[r2SCAN meta-GGA] Nb2Si [I4/mcm]: density ρ = 7.263 g/cm³, average distance from each atom to its closest neighbor = 2.614 Å, unit-cell edge length a = 6.185 Å, lattice parameter c = 5.114 Å, average of the 15 shortest interatomic distances from the Nb site = 3.034 Å
[r2SCAN meta-GGA] Au5Ge [No. 12]: density ρ = 16.56 g/cm³, average distance from each atom to its closest neighbor = 2.871 Å, unit-cell edge length a = 9.404 Å, b = 3.980 Å, lattice parameter c = 6.024 Å, β (conventional cell) = 109.8 deg
[r2SCAN meta-GGA] tantalum arsenide (TaAs) [No. 189]: density ρ = 10.68 g/cm³, average distance from each atom to its closest neighbor = 2.521 Å, unit-cell edge length a = 6.465 Å, lattice parameter c = 3.298 Å, average of the 5 shortest interatomic distances from the As site = 2.577 Å
[r2SCAN meta-GGA] YZn2Al [Amm2]: density ρ = 5.545 g/cm³, average distance from each atom to its closest neighbor = 2.694 Å, unit-cell edge length a = 6.614 Å, b = 4.400 Å, lattice parameter c = 10.15 Å, average of the 5 shortest interatomic distances from the Al site = 2.651 Å
[DFT (PBEsol)] NiFe2 [No. 227]: density ρ = 8.458 g/cm³, average distance from each atom to its closest neighbor = 2.409 Å, unit-cell edge length a = 6.444 Å, average of the 16 shortest interatomic distances from the Ni site = 2.701 Å
[r2SCAN meta-GGA] vanadium monoboride (VB) [No. 62]: density ρ = 5.700 g/cm³, average distance from each atom to its closest neighbor = 2.006 Å, unit-cell edge length a = 5.648 Å, b = 2.966 Å, lattice parameter c = 4.295 Å, smallest separation between any vanadium atom and another atom = 2.221 Å [observed: VB (Cmcm): density = 5.6 g/cm³]
[r2SCAN meta-GGA] PtCo3N [No. 221], (001) plane strained biaxially by -2%: density ρ = 12.05 g/cm³, average distance from each atom to its closest neighbor = 2.025 Å, shortest bond length from Co to its first coordination sphere = 1.857 Å, longest Co–neighbour distance in the first coordination sphere = 1.928 Å, (001) out-of-plane strain = 1.724 %
[DFT (PBEsol)] Sn2CuSb [No. 166]: density ρ = 7.560 g/cm³, average distance from each atom to its closest neighbor = 2.776 Å, unit-cell edge length a = 4.088 Å, lattice parameter c = 19.25 Å, average of the 6 shortest interatomic distances from the Cu site = 2.685 Å